Calculated properties

DD-r2SCAN run on 4H-silicon carbide, Si-on-C antisite defect neighboring a Si-on-C antisite defect (Si_C–Si_C), ground-state configuration in each charge state (remark: its two charges lie on unlike sites or axes; not checked against measurements) finished: (+/0) thermodynamic transition level above the valence band edge = 1.34 eV, dε(+1/0)/dP, referenced to the VBM = 12 meV/GPa, pressure dependence of the (+1/0) level depth below EC, d(EC − ET)/dP = -9 meV/GPa
BEEF-vdW on rev-vdW-DF2 geometries run on bare β-Ga2O3(010), ordered monolayer of the amine C4H11N (R-NH2 → RNH2*, R = butyl), 4.37 molecules per nm², 3 per cell (remark: not checked against measurements; the uncoated surface has a lower, rebuilt form; includes a rearrangement of the surface) finished: per-molecule reaction energy ΔEr (from the uncoated surface and gaseous reactant, ΔEr < 0 favorable) = -1.48 eV
r2SCAN+rVV10 run on a bilayer of GaSe-type GaInS2 (S-Ga-In-S from the bottom) on GaSe with its upper layer shifted 5/12 of the cell's long diagonal from AbbA AbbA stacking, sites lettered from the bottom, anions in capitals, strained to a common lattice, AbbA BccB is at 1/3 (remark: not checked against measurements) finished: relative energy with respect to AbbA BccB stacking = 8.74 meV per unit cell, vertical distance between the nearest atomic planes of adjacent layers = 3.280 Å, electrostatic potential jump from the vacuum below to the vacuum above = -399.8 mV
DFT-r2SCAN run on amorphous In-Ga-Zn oxide (In:Ga:Zn = 2:1:3), O atom (bonded to 1 In and 2 Ga; 3.11 Å from the defect) at an O vacancy (charge +2; the missing O was bonded to 2 Ga and 1 Zn; nearest metals Ga at 1.4 Å, Zn at 2.2 Å, Ga at 2.5 Å, Zn at 2.7 Å and Zn at 2.8 Å) (remark: not checked against measurements; a learned potential made the glass; includes a lasting rearrangement of the glass; without the cell's charged background, about 0.2 eV higher per unit of positive charge; with the core hole its sign may differ) finished: O 1s binding energy shift in the initial-state approximation, relative to the O mean in the pristine film = 0.40 eV, defect-induced initial-state shift in the O 1s binding energy of the same atom = 0.30 eV
G0W0@ωB97X-D3(BJ)//ωB97X-D3(BJ) run on gaseous MgCp(NHMe), name: (cyclopentadienyl)(methylamido)magnesium (remark: not checked against measurements) finished: binding energy of occupied level 2 counted down from the HOMO, degenerate levels counted once = 9.0 eV, binding energy of occupied level 3 counted down from the HOMO, degenerate levels counted once = 11.0 eV, binding energy of occupied level 4 counted down from the HOMO, degenerate levels counted once = 13.2 eV, binding energy of occupied level 5 counted down from the HOMO, degenerate levels counted once = 13.8 eV, binding energy of occupied level 6 counted down from the HOMO, degenerate levels counted once = 13.9 eV, binding energy of occupied level 7 counted down from the HOMO, degenerate levels counted once = 15.0 eV
PBEsol on r2SCAN geometries run on an extra Sn atom in amorphous Ru50Zr50, relaxed from the largest voids, mean over sites (remark: not checked against measurements; a learned potential made the glass) finished: dissolution energy relative to bulk Sn = -0.43 eV
DFT-PBEsol run on α-cristobalite SiO2(101) with a single-silanol density of 4.9 nm⁻², band of the antisymmetric Hf-O stretch of O bonded to C and Hf (one mode per cell) at the reacting site after the step O-Hf(OMe)3* → O-HfH(OMe)2* + H2C=O (earlier: Hf(OMe)4 monomer binds at O-H and loses OMe as MeOH), 1.6 nm² supercell (remark: not checked against measurements; another conformer than in r2SCAN+rVV10; the product may have lower forms; less sure, as it couples to atoms that were held) finished: infrared intensity I⊥ (per cell, field perpendicular to the surface plane) = 0.3 km/mol
PBEsol + non-self-consistent spin-orbit coupling on rescaled r2SCAN geometries run on PtAl2 (space group Fm-3m), free-standing 0.83 nm thick (110) film, 4 atomic layers, 300 K, current along [001] (remark: not checked against measurements) finished: ballistic conductance normalised to width = 6.32 G₀/nm, ballistic Landauer conductance per cross-sectional area G/A = 0.588 ×10¹⁵ S/m², ratio of ballistic conductance per cross-sectional area to that of the bulk = 0.676, conductivity ratio σ/σ_bulk assuming equal, constant relaxation times = 0.402
HSE06 on r2SCAN geometries run on amorphous gallium zinc oxide with an atomic Ga:Zn ratio of 5:1, Ga atom (bonded to 4 O; 3.98 Å from the defect) at interstitial H (charge +1; as a hydroxyl; nearest metals Ga at 2.3 Å, Ga at 2.8 Å, Ga at 2.9 Å, Zn at 2.9 Å and Ga at 3.1 Å) (remark: such values missed their lab check; a learned potential made the glass) finished: ⁷¹Ga NMR quadrupolar coupling parameter C_Q = 31.1 MHz
r2SCAN+rVV10 run on amorphous ZrO2, one triplet O2 molecule, at one cell's lowest site, centred 1.92 Å from the nearest atom of the undisturbed glass, closest contact O to Zr 2.37 Å, at rest (remark: a learned potential made the glass; the search can miss sites where the gas takes an electron or reacts) finished: total Bader charge of the molecule = -0.20 e, fraction of the free-molecule spin retained on the molecule = 0.90, molecular bond length d = 1.238 Å, max. atomic displ. (host atoms) = 0.54 Å, ΔE_strain of the amorphous host = 0.43 eV
r2SCAN+rVV10 run on unsupported (101) nanosheet comprising 6 cationic layers of t-ZrO2 (P42/nmc), hkl for a, b, c = 3.6, 3.6, 5.2 Å, (1×2) lateral supercell, no adsorbates, 2 La_Zr and 1 V_O in each 91 Å² surface cell, dopants mid-film (remark: not checked against measurements; the doped film is only metastable; the k-mesh can miss a band edge) finished: IE (higher-E_vac face) = 7.27 eV, IE (lower-E_vac face) = 7.16 eV, χ (face with higher E_vac) = 2.88 eV, depth of the conduction band minimum below the lower of the two surface vacuum levels = 2.77 eV, calculated Eg (counting any surface states) = 4.4 eV
DFT-r2SCAN run on HfSiO4 (space group I41/amd), F on O's site next to La on Hf's site, charge 0 (remark: such values missed their lab check) finished: initial-state O 1s core-level shift (CLS, binding-energy scale) from pristine bulk for one atom in the shell 3.4 Å from the defect center, higher in value of the shell's 2 site classes = -0.31 eV, average initial-state O 1s core-level shift (CLS, binding-energy scale) from pristine bulk for 2 atoms in the shell 3.5 Å from the defect center, lower in value of the shell's 2 environments = 0.34 eV, initial-state O 1s core-level shift (CLS, binding-energy scale) from pristine bulk for one atom in the shell 3.5 Å from the defect center, higher in value of the shell's 2 site classes = 0.39 eV
DFT-r2SCAN run on 2H-MoS2 (space group P63/mmc), O on S's site next to Ti on Mo's site, 2H polytype, at the measured lattice, charge -2 finished: QTAIM charge of a single S atom 2.4 Å away from the defect centre = -0.72 e, q_Bader(Mo) averaged over 2 atoms 2.4 Å from the defect center = 1.37 e, q_Bader(S) averaged over 2 atoms 2.6 Å from the defect center = -0.75 e, q_Bader(S) averaged over 2 atoms 3.2 Å from the defect center = -0.75 e, q_Bader(Mo) averaged over 2 atoms 3.4 Å from the defect center = 1.23 e, q_Bader(S) averaged over 2 atoms 3.4 Å from the defect center = -0.67 e
DFT (LDA) run on antipolar orthorhombic (Pbca) HfO2 with Sc on 12.5% of the cation sites and compensating vacancies on 3.12% of the O sites, clamped to the polar phase's (001) plane at 0% biaxial strain, in its own lowest orientation, one quasi-random Hf28Sc4O62 cell (remark: not checked against measurements) finished: energy difference from the polar Pca2_1 film, E − E_film(Pca2_1) = -3.9 meV per formula unit
LAK on r2SCAN geometries run on a-InGaZnO (In:Ga:Zn = 1:3:6), Zn atom (with a share of the trapped electrons; neighbours O at 1.97, 2.08 and 2.12 Å; nearest metal In at 2.59 Å; 4.32 Å from the defect) at interstitial H (charge -1; as a hydroxyl; nearest metals Zn at 2.4 Å, Zn at 2.4 Å, Ga at 2.6 Å, In at 2.7 Å and Ga at 3.0 Å) (remark: such values missed their lab check; a learned potential made the glass; metals trap two of the electrons, and in HSE06 such forms are almost never as stable as charge +1; includes a lasting rearrangement of the glass) finished: ⁶⁷Zn quadrupole coupling constant (C_Q) = 25.4 MHz, quadrupole asymmetry parameter η = 0.54
harmonic transition-state theory on RPBE//rev-vdW-DF2 run on surface decomposition of CH3CHCH* to CH3CCH* + H* on the Al termination of NiAl(100) finished: log10 k_fwd (s⁻¹) at 200 °C = 9.8, log10 k_fwd (s⁻¹) at 300 °C = 10.4, log10 k_fwd (s⁻¹) at 400 °C = 10.9, log10 kb (s⁻¹ per site, unit coverages) at 300 °C = 6.3
harmonic transition-state theory on rev-vdW-DF2 run on Mo(acac)3* → Mo(CH3C(O)CC(CH3)O)(acac)2* + H* step on molybdenum (110) bearing 14.3 adsorbed Zn atoms per nm², 1.75 nm² cell, acac: acetylacetonate (remark: this method missed its lab check on clean surfaces' barriers; may be too fast, as any rise to the separated fragments isn't counted) finished: log10 k_fwd (s⁻¹) at 200 °C = -5.0, log10 k_fwd (s⁻¹) at 300 °C = -2.1, log10 k_fwd (s⁻¹) at 400 °C = -0.1, reactive sticking coefficient at 300 °C (log10) = -16.5
CCSD(T)//ωB97X-D3(BJ) run on vapor-phase SiHCl insertion into a bond of BBr3 producing BBr2SiHBrCl finished: enthalpy of reaction at 298 K = -203.0 kJ/mol
binary-encounter-Bethe (BEB) theory on G0W0 levels//ωB97X-D3(BJ) run on gaseous Sn(NEtMe)2, name: bis(ethylmethylamido)tin (remark: not checked against measurements) finished: total ionization cross section at an incident electron energy of 8 eV = 0.0672 Å², total ionization cross section at an incident electron energy of 10 eV = 1.03 Å², total ionization cross section at an incident electron energy of 12 eV = 2.31 Å², total ionization cross section at an incident electron energy of 15 eV = 5.29 Å², total ionization cross section at an incident electron energy of 20 eV = 11.6 Å², total ionization cross section at an incident electron energy of 30 eV = 20.3 Å²
LAK on r2SCAN geometries run on amorphous In2O3, In atom (bonded to 5 O and 1 H; to 6 O without the defect; 1.92 Å from the defect) at an O vacancy with one H 3.8 Å away (charge -1; as H on metal; the missing O was bonded to 3 In; the metals nearest to the vacant site are In at 1.8 Å, In at 1.9 Å, In at 2.2 Å, In at 3.5 Å and In at 3.5 Å) (remark: such values missed their lab check, which had only other elements; a learned potential made the glass; it may ionize in a larger cell; metals trap two of the electrons, and in HSE06 such forms are almost never as stable as charge +1) finished: ¹¹⁵In NMR quadrupolar coupling parameter C_Q = -145 MHz
r2SCAN+rVV10//rev-vdW-DF2 run on the reaction CuCl* + Al* → AlCl* + Cu* on Al/Cu-terminated θ-CuAl2(101) (remark: this method puts whole depositions too far uphill) finished: ΔEr (each adsorbed species calculated separately) = -0.05 eV
DFT-r2SCAN run on ordered Hf0.5Zr0.5O2 (space group No. 7), Y substituting for Zr neighboring an interstitial H atom (Y_Zr–H_i), -2 charge state, polar o-phase, Hf and Zr ordered on alternate (001) planes finished: QTAIM charge of a single O atom 2.8 Å away from the defect centre = -1.36 e, q_Bader(O) averaged over 2 atoms 3.1 Å from the defect center = -1.35 e, QTAIM charge of a single O atom 3.2 Å away from the defect centre = -1.32 e, QTAIM charge of a single O atom 3.3 Å away from the defect centre = -1.35 e, q_Bader(O) averaged over 3 atoms 3.4 Å from the defect center = -1.35 e, QTAIM charge of a single O atom 5.0 Å away from the defect centre = -1.33 e
rev-vdW-DF2 run on decomposition of Al(Me-amd)Cl2* to AlCl2* + Me-amd* on the Al-terminated (10-11) face of Ni2Al3, Me-amd: N,N'-dimethylacetamidinate (remark: the barrier may be far too high, as the path may not begin at the reactant's lowest pose) finished: breaking Al-N bond distance at the TS = 2.64 Å, imaginary frequency of the transition state (magnitude, rigid slab) = 63 1/cm, net charge on the adsorbate at the saddle point (Bader partitioning) = -1.72 e, zero-point energy contribution to the forward activation barrier = 0.00 eV
DFT-r2SCAN run on a-InGaZnO (In:Ga:Zn = 3:1:1), O atom (bonded to 2 In and 1 Ga at 1.86 to 2.18 Å) (the lower in coupling of 2 such), defect-free, melt-quenched sample 5 (remark: such values missed their lab check; a learned potential made the glass) finished: ¹⁷O C_Q = 4.88 MHz, quadrupole asymmetry parameter η = 0.27